Simulation summary

compound  case  theory  remark  result
otherwise clean Si(001)-2×1  reaction SiH2* → Si* + H2(g) (elimination from an adsorbed fragment; the group's H leaves with one of its own H atoms) bridging neighbouring atoms of two dimers in one row (Si and Si), 2.36 nm² cell  r2SCAN+rVV10  not checked against measurements; the reference surface relaxed to a lower form  energy of reaction to the separated products 1.26 eV; reaction energy to the adsorbed products, before desorption 1.25 eV; desorption energy of the gaseous product 0.02 eV
the reaction Ru(CH2CHCHCH2)* → Ru* + CH2CHCHCH2* on Ru(10-11)  -  RPBE//rev-vdW-DF2  this method puts whole depositions too far uphill  reaction energy with each species adsorbed separately 0.08 eV
low-cristobalite SiO2(101) carrying 4.9 single silanol (≡Si–OH) sites per nm²  etch step (*O)3Sn(OH) + HF(g) → (*O)3SnF + H2O(g) (HF replacing OH; Sn in place of the reacting Si atom), 1.63 nm² supercell  HSE06-D3(BJ)//r2SCAN+rVV10 with a CCSD(T) cluster correction  not checked against measurements  energy of the separated products relative to the separated reactants -0.08 eV; reaction energy ΔEr (free reactants to adsorbed products, desorption excluded) -0.77 eV; desorption energy of the gas-phase product 0.69 eV
clean molybdenum (110) surface  reaction MoCp2H2 → C10H11Mo* + H* (by C-H scission; MoCp2H2 = bis(cyclopentadienyl)dihydridomolybdenum) at a full inhibitor layer of (dimethylamino)trimethylsilane (bound by SiMe3(NMe2) → SiC5H14N* + ½ H2; 2.0 per nm²), 1.54 nm² surface unit cell  r2SCAN+rVV10  not checked against measurements; the inhibitors move aside, over an unknown barrier  adsorbed-product state energy with respect to the isolated reactants -2.26 eV